- Si(100)-(2×1), with one H on each dimer atom, surface Si atom (bonded to H and 2 Si; 0.1 Å above the adsorbate-free surface's top heavy atom) beside intact adsorbed NH2, coverage 0.85 per nm²: r²SCAN ΔSCF on r²SCAN+rVV10 geometries (remark: its lab check passed, but had no case like this; at best metastable, as a reacted form is lower; a bond of the surface opens) BE(Si 2p3/2) relative to E_vac of the surface prior to adsorption (single-line experimental calibration) 104.05 eV, EB(Si 2p3/2) − EB(substrate Si 2p3/2) 0.20 eV, initial-state component of the Si 2p3/2 binding energy shift with respect to the substrate line 0.04 eV, final-state contribution to the Si 2p3/2 core-level shift relative to the substrate peak 0.16 eV
- Si0.5Ge0.5(100), with OH on each dimer's Si and H on its Ge, on alternate sides of the row, surface Si atom (bonded to O, Si and 2 Ge, and to N of the adsorbate; 1.1 Å below the adsorbate-free surface's top heavy atom) beside intact adsorbed Hf(NMe2)4, coverage 0.82 per nm²: HSE06 ΔSCF on r²SCAN+rVV10 geometries (remark: its lab check passed, but had no case like this; one random arrangement of the alloy; at best metastable, as a reacted form is lower) BE(Si 2p3/2) relative to E_vac of the surface prior to adsorption (single-line experimental calibration) 105.20 eV, EB(Si 2p3/2) − EB(substrate Si 2p3/2) 1.47 eV
- trimethylsilylated α-cristobalite SiO2(101) (2.4 OSiMe3/nm², 2.4 OH/nm²), Si atom (in Cl2Si; bonded to 2 Cl, and to C and Si of the surface) of reacted SiCl2 (turned into CH3Cl2Si (with CH3 from the slab, on Si)), surface coverage 0.61 nm⁻²: HSE06 ΔSCF on r²SCAN+rVV10 geometries (remark: its lab check passed, but had no case like this; one of several forms of this termination; other products may be lower) BE(Si 2p3/2) relative to E_vac of the surface prior to adsorption (single-line experimental calibration) 106.51 eV, EB(Si 2p3/2) − EB(substrate Si 2p3/2) -1.36 eV
- bare 4H-SiC(11-20), surface Si atom (bonded to 3 C, and to O of the adsorbate; 0.1 Å below the adsorbate-free surface's top heavy atom) beside intact adsorbed acetylacetone (enol), surface coverage 0.93 nm⁻²: HSE06 ΔSCF on r²SCAN+rVV10 geometries (remark: at best metastable, as a reacted form is lower) BE(Si 2p3/2) relative to E_vac of the surface prior to adsorption (single-line experimental calibration) 105.53 eV, EB(Si 2p3/2) − EB(substrate Si 2p3/2) -0.04 eV
- bare (010) surface of NiSi (space group Pnma, b < a and b < c), surface Si atom (bonded to 4 Ni and Si, and to Ta of the adsorbate; 0.1 Å above the adsorbate-free surface's top heavy atom) beside reacted TaF5 (split into F4Ta (on Si) and F (on Si)), surface coverage 0.89 nm⁻²: PBEsol ΔSCF on r²SCAN+rVV10 geometries (remark: its lab check passed, but had no case like this; the thin slab distorts; the surface is metastable, as it has a lower form; other products may be lower) Si 2p3/2 core-level binding energy (CLBE, Fermi-level reference, aligned to one measured peak) 99.11 eV, EB(Si 2p3/2) − EB(substrate Si 2p3/2) -0.66 eV
- bare AlN(10-10), Si atom (in Cl3Si; bonded to 3 Cl, and to N of the surface) of the adsorbed product of the step Si2Cl6 → SiCl3* + SiCl3* (SiCl3 = trichlorosilyl), coverage 1.08 per nm²: HSE06 ΔSCF on r²SCAN+rVV10 geometries (remark: its lab check passed, but had no case like this; the product may have lower forms) BE(Si 2p3/2) relative to E_vac of the surface prior to adsorption (single-line experimental calibration) 108.41 eV
- clean (-111)-oriented monoclinic ZrO2 surface, Si atom (in Cl2Si; bonded to 2 Cl, and to 2 O of the surface) of the adsorbed product of the step SiCl3* → SiCl2* + Cl* (earlier: Si2Cl6 dissociates at its bond to SiCl3; SiCl3 = trichlorosilyl), surface coverage 0.75 nm⁻²: PBEsol ΔSCF on r²SCAN+rVV10 geometries (remark: its lab check passed, but had no case like this; the product may have lower forms) BE(Si 2p3/2) relative to E_vac of the surface prior to adsorption (single-line experimental calibration) 107.07 eV
- Si3N4(10-10) (β phase, NH2: 4.5 nm⁻², NH: 4.5 nm⁻²), Si atom (bonded to 2 H and 2 Cl, and to 2 N of the surface) of intact adsorbed SiH2Cl2, surface coverage 0.76 nm⁻²: PBEsol ΔSCF on r²SCAN+rVV10 geometries (remark: its lab check passed, but had no case like this) BE(Si 2p3/2) relative to E_vac of the surface prior to adsorption (single-line experimental calibration) 105.23 eV, EB(Si 2p3/2) − EB(substrate Si 2p3/2) -0.22 eV
- clean (111) surface of copper, Si atom (bonded to 3 H and N, and to 2 Cu of the surface) of intact adsorbed SiH3(NEt2), surface coverage 1.14 nm⁻²: r²SCAN ΔSCF on r²SCAN+rVV10 geometries (remark: its lab check passed, but had no case like this) Si 2p3/2 core-level binding energy (CLBE, Fermi-level reference, aligned to one measured peak) 100.58 eV
- hydroxylated wz-ZnO(0001) (5.6 μ-OH nm⁻²), Si atom (bonded to 2 N and 2 C, and to O of the surface) of intact adsorbed SiMe2(NMe2)2, surface coverage 0.92 nm⁻²: r²SCAN ΔSCF on r²SCAN+rVV10 geometries (remark: its lab check passed, but had no case like this; the slab has an unscreened polarization field; the slab's own field lowers the top's lines by roughly 0.2 eV against the substrate's; a bond of the surface opens) BE(Si 2p3/2) relative to E_vac of the surface prior to adsorption (single-line experimental calibration) 104.57 eV
- O(2×1)/Mo(110) with threefold-hollow adsorption at θ_O = 0.5, Si atom (in C8H21N2Si; bonded to H and 2 N, and to O of the surface) of reacted SiH2(NHtBu)2 (split into C8H21N2Si (on O) and H (on Mo)), surface coverage 0.55 nm⁻²: PBEsol ΔSCF on r²SCAN+rVV10 geometries (remark: its lab check passed, but had no case like this; other products may be lower) Si 2p3/2 core-level binding energy (CLBE, Fermi-level reference, aligned to one measured peak) 101.64 eV